First-principles data

r²SCAN+rVV10 predicts that TiIr (Pm-3m, #221) has a volumetric mass density of 13.42 g/cm³, a cohesive energy (E<sub>coh</sub>) of 7.09 eV atom⁻¹ and a DOS at E<sub>F</sub> of 0.962 per eV per atom.

r²SCAN, against HSE06's band edges predicts that the H interstitial in Rb<sub>2</sub>PtAs<sub>2</sub> (Cmcm, #63) has a formation energy of H_i⁺ at the VBM of 0.45 eV.

r²SCAN+rVV10 predicts that a (001)-oriented surface of SbS (P2<sub>1</sub>/c, #14) has a surface energy per unit area of 0.22 J m⁻².

r2SCAN predicts that Al15RhTi8O40 (Cm) has a total magnetic moment per atom of 0.00 μB per atom.

r2SCAN predicts that ZnMoN2 (P63mc) has a total magnetic moment per atom of 0.00 μB per atom.

r2SCAN predicts that the (110) surface of Zr4RuPd (P4/mmm) has a surface energy per unit area of 1.80 J m⁻².

r2SCAN gives the Cl interstitial in Y<sub>4</sub>Si<sub>3</sub> (I-43d, #220) a change in cell volume induced by one extra chlorine atom of 25.4 Å3 and a difference in total cell magnetic moment (with minus without one interstitial Cl atom) of 0.00 μ_B.

r2SCAN gives a (001)-oriented surface of GdPd<sub>5</sub> (Cmmm, #65) a surface energy per unit area of 1.56 J m⁻².

r2SCAN predicts that Ca<sub>8</sub>N (Fm-3m, #225) has a total magnetic moment per atom of 0.10 μB per atom.

r2SCAN predicts that wurtzite-derived Zn<sub>3</sub>WN<sub>4</sub> has a mean atomic volume of 12.2 Å^3/atom.

r2SCAN gives Hf<sub>2</sub>TiO<sub>6</sub> (P2<sub>1</sub>/c, #14) a shear modulus μ of 82 GPa and a modulus of elasticity of 216 GPa.

r2SCAN predicts that the (010) surface of CsYF4 (Cmcm) has an ionization energy of 6.92 eV.

r²SCAN+rVV10 predicts that Rb<sub>2</sub>CdSiTe<sub>4</sub> (I-42m, #121) has a mean atomic volume of 34.6 Å^3/atom.

r²SCAN+rVV10 gives a (01-12)-oriented surface of Zr<sub>2</sub>NiAl<sub>3</sub> (R-3m, #166) a surface energy per unit area of 2.23 J m⁻².

Experiment gives IrAsSe (pyrite type, Pa-3) a density of 10.97 g/cm³ (298 K, X-ray density). r2SCAN gives IrAsSe (P2<sub>1</sub>3, #198) a volumetric mass density of 10.80 g/cm³, a ΔE vs. competing phases of 8 meV per atom and a cohesive energy (E<sub>coh</sub>) of 4.77 eV atom⁻¹.

r2SCAN gives a (010)-oriented surface of LiVO<sub>3</sub> (P-1, #2) a surface energy per unit area of 0.38 J m⁻².

r2SCAN gives a (10-13)-oriented surface of Zr<sub>9</sub>O<sub>2</sub>N<sub>4</sub> (P-3c1, #165) a surface energy per unit area of 2.09 J m⁻².

r²SCAN+rVV10 predicts that Ca<sub>3</sub>MgTe<sub>4</sub> (Cmmm, #65) has a shear modulus μ of 28 GPa and a modulus of elasticity of 69 GPa.

r2SCAN predicts that Al31SbN32 (P-43m) has a mean atomic volume of 10.7 Å^3/atom.

In the lab, GaGeTe (R-3m) shows a density of 5.46 g/cm³ (rhombohedral, calculated from lattice parameters, X-ray). r²SCAN+D4 gives α-GaGeTe a volumetric mass density of 5.37 g/cm³ and a ΔE vs. competing phases of -3 meV per atom.

r²SCAN+rVV10 predicts that a (10-2)-oriented surface of Hg<sub>2</sub>SnS<sub>2</sub>Br<sub>2</sub> (P2<sub>1</sub>/c, #14) has an ionization energy of 5.63 eV.

r2SCAN gives Hf<sub>2</sub>ZrC<sub>3</sub> (P-3m1, #164) a volumetric mass density of 10.56 g/cm³, a ΔE vs. competing phases of 3 meV per atom, a cohesive energy (E<sub>coh</sub>) of 7.93 eV atom⁻¹ and a DOS at E<sub>F</sub> of 0.12 per eV per atom.

r²SCAN+rVV10 gives a (0001)-oriented surface of Au<sub>3</sub>Pb<sub>2</sub> (P-3m1, #164) a surface energy per unit area of 0.37 J m⁻².

r²SCAN+rVV10 gives Ba<sub>3</sub>O<sub>2</sub> (I4<sub>1</sub>md, #109) a bulk modulus B of 20 GPa.